Al2CoNi(100) surface [I4/mmm], 10.1 Å thin film by DFT-PBE → theoretical band gap Eg 0.00 eV